DFT results

ZrRhPdAu [Pmmm]; r2SCAN; density of states within about 0.2 eV of the Fermi level 0.195 states/eV per atom; mean Fermi velocity 3.765 10⁵ m/s
Mg2Ni3As [R-3m]; SCAN; density of states within about 0.2 eV of the Fermi level 0.503 states/eV per atom
Ba2Fe2OS2F2 [I4/mmm]; optB88-vdW; density of states within about 0.2 eV of the Fermi level 0.395 states/eV per atom; spin polarisation near the Fermi level -60.26 %; largest spin moment on one atom 3.412 μB
Zr2TiAu [P42/mmc]; WC; density of states within about 0.2 eV of the Fermi level 1.112 states/eV per atom
FeCoNi [I4mm]; PBEsol; density of states within about 0.2 eV of the Fermi level 1.123 states/eV per atom; mean Fermi velocity 2.651 10⁵ m/s; spin polarisation near the Fermi level -65.75 %; shear modulus (Hill average) 81.52 GPa; Young's modulus (Hill average) 216.8 GPa; elastic constant C11 359.6 GPa [observed: FeCoNi (Fm-3m): Young's modulus = 162 GPa (polycrystal); FeCoNi (fcc, Fm-3m): shear modulus = 62.1 GPa]
EuGe2-type barium silicide, +1.8% shear strain between [0001] and [1-100]; r²SCAN+SOC; density of states within about 0.2 eV of the Fermi level 0.278 states/eV per atom; mean Fermi velocity 5.691 10⁵ m/s; energy relative to the unstrained cell 1.323 meV/atom; shear stress 0.912 GPa
Sn4CdS3Se2 [I4mm]; vdW-DF-cx; density of states within about 0.2 eV of the Fermi level 0.047 states/eV per atom
La3O2S [P-3m1]; PBEsol+D3(BJ); density of states within about 0.2 eV of the Fermi level 0.411 states/eV per atom
CdI2-type zirconium(IV) telluride; LDA (VWN); density of states within about 0.2 eV of the Fermi level 0.324 states/eV per atom; mean Fermi velocity 4.387 10⁵ m/s
delafossite PtCoO2, at 5 GPa; LAK; density of states within about 0.2 eV of the Fermi level 0.112 states/eV per atom
IrRh3 [P4/mmm]; r2SCAN; density of states within about 0.2 eV of the Fermi level 1.139 states/eV per atom; mean Fermi velocity 5.127 10⁵ m/s; Drude plasma energy (mean over directions) 9.208 eV; Drude plasma energy (in the basal plane) 9.311 eV; Drude plasma energy (along c) 8.999 eV; resistivity times mean free path, ρλ (mean over directions) 3.911 10⁻¹⁶ Ω m²
MgLa2Y [P4mm], +1.6% biaxial strain in the (001) plane, other dimensions held; SCAN; density of states within about 0.2 eV of the Fermi level 1.290 states/eV per atom; mean Fermi velocity 2.837 10⁵ m/s; energy relative to the unstrained cell 2.906 meV/atom; mean in-plane stress, positive in tension 0.997 GPa